We ran r2SCAN, of the electrons alone, at long wavelengths on the potassium sodium lutetium fluoride KNaLuF5 [C222_1, orthorhombic] and found that its optical anisotropy Δn is 0.022 and its n is 1.438.
We ran r2SCAN, of the electrons alone on the sodium platinum selenide Na2PtSe2 [Cmc2_1, orthorhombic] and found that its optical anisotropy Δn is 0.904 and its n is 2.584.
When LiCl3·2H2O [P2/m, monoclinic] is calculated with r2SCAN, of the electrons alone, the optical anisotropy Δn is 0.627 and the n is 1.717.
We ran HSE06, of the electrons alone, at long wavelengths on the calcium bismuth titanium oxide CaBi2TiO6 [R3, rhombohedral] and found that its optical anisotropy Δn is 0.110 and its n is 2.250.
When tribarium tungstate [P2_1/c, monoclinic] is calculated with HSE06, of the electrons alone, at long wavelengths, the optical anisotropy Δn is 0.022 and the n is 1.989.
When B3Be2O24P7 [P2, monoclinic] is calculated with r2SCAN, of the electrons alone, at long wavelengths, the optical anisotropy Δn is 0.011 and the n is 1.583.
When Cs2ZnGeCl6 [R3m] is calculated with r2SCAN, of the electrons alone, at long wavelengths, the optical anisotropy Δn is 0.102 and the n is 1.638.
When Ruddlesden–Popper Li2Nb2O7Sr [Cmcm, orthorhombic] is calculated with HSE06, of the electrons alone, at long wavelengths, the optical anisotropy Δn is 0.089 and the n is 2.080.
We ran HSE06+D3, of the electrons alone, at long wavelengths on 3R-zirconium dichloride and found that its optical anisotropy Δn is 1.395 and its n is 2.960.
We ran r2SCAN, of the electrons alone, at long wavelengths on the potassium sodium gallium phosphide K2NaGaP2 [Ibam, orthorhombic] and found that its optical anisotropy Δn is 0.360.
When ZnMoO4 [P2/c] is calculated with r2SCAN, of the electrons alone, at long wavelengths, the optical anisotropy Δn is 0.230 and the n is 2.349.
We ran r2SCAN, of the electrons alone, at long wavelengths on matlockite (lead chlorofluoride) [P4/nmm, tetragonal] and found that its optical anisotropy Δn is 0.124 and its n is 2.083. In experiments on it, the refractive index is 2.1 (matlockite, at 589 nm).
When the sodium strontium arsenide NaSrAs [Pnma, orthorhombic] is calculated with r2SCAN, of the electrons alone, at long wavelengths, the optical anisotropy Δn is 0.046 and the n is 2.696.
We ran HSE06, of the electrons alone, at long wavelengths on the lithium lutetium titanium oxide LiLuTi2O6 [R3, rhombohedral] and found that its optical anisotropy Δn is 0.177 and its n is 2.033.
When Cd2ISb3 [C2/c, monoclinic] is calculated with r2SCAN, of the electrons alone, at long wavelengths, the optical anisotropy Δn is 0.252 and the n is 3.311.
When the zinc iridium sulfide ZnIr2S4 [Fd-3m, cubic] is calculated with r2SCAN, of the electrons alone, at long wavelengths, the optical anisotropy Δn is 0.000 and the n is 3.253.
When NaLuTe2 [R-3m] is calculated with r2SCAN, of the electrons alone, at long wavelengths, the optical anisotropy Δn is 0.372 and the n is 2.577.
We ran r2SCAN, of the electrons alone, at long wavelengths on CdCN2 [R-3m] and found that its optical anisotropy Δn is 0.653 and its n is 2.039.
When LiLaO2 [P4/nmm] is calculated with r2SCAN, of the electrons alone, the optical anisotropy Δn is 0.021 and the n is 2.095.
When NaLiZnTe2 [I-4m2] is calculated with r2SCAN, of the electrons alone, at long wavelengths, the optical anisotropy Δn is 0.044 and the n is 2.466.
When IIn2LiSe3 [Cm, monoclinic] is calculated with r2SCAN, of the electrons alone, at long wavelengths, the optical anisotropy Δn is 0.107 and the n is 2.340.
We ran r2SCAN, of the electrons alone, at long wavelengths on the lithium copper zirconium sulfide LiCuZrS3 [Cmcm, orthorhombic] and found that its optical anisotropy Δn is 0.747 and its n is 2.962.
We ran r2SCAN, of the electrons alone, at long wavelengths on LiRaBr3 [R-3c] and found that its optical anisotropy Δn is 0.007 and its n is 1.868.
We ran r2SCAN, of the electrons alone on orthorhombic germanium selenide and found that its optical anisotropy Δn is 0.208 and its n is 3.784. Measurements on GeSe (Pnma) find a refractive index of 4.25 (at 589 nm).
When CBBF [R32, rhombohedral] is calculated with r2SCAN, of the electrons alone, at long wavelengths, the optical anisotropy Δn is 0.058 and the n is 1.505. Experiment gives it a size of the birefringence of 0.058 (at 1014 nm).
When lithium thiocyanate [Pnma, orthorhombic] is calculated with r2SCAN, of the electrons alone, at long wavelengths, the optical anisotropy Δn is 0.335 and the n is 1.820.
We ran r2SCAN, of the electrons alone, at long wavelengths on tetragonal indium sulfide and found that its optical anisotropy Δn is 0.004 and its n is 2.520. Experiment gives In2S3 (γ, P-3m1) a refractive index of 3.06 (300 K, As-doped).
When tritin tetroxide [C2/m, monoclinic] is calculated with r2SCAN, of the electrons alone, the optical anisotropy Δn is 0.395 and the n is 2.453.
We ran r2SCAN, of the electrons alone, at long wavelengths on the thallium tantalum selenide Tl4Ta2Se11 [P-1, triclinic] and found that its optical anisotropy Δn is 0.139 and its n is 2.972.
We ran r2SCAN, of the electrons alone, at long wavelengths on the sodium bismuth telluride NaBiTe2 [R-3m, rhombohedral] and found that its optical anisotropy Δn is 1.038 and its n is 3.458.
When NaTlAl2Te4 [I422] is calculated with r2SCAN, of the electrons alone, at long wavelengths, the optical anisotropy Δn is 0.105 and the n is 2.873.
We ran r2SCAN, of the electrons alone on calcium metavanadate [C2/m, monoclinic] and found that its optical anisotropy Δn is 0.241 and its n is 1.982.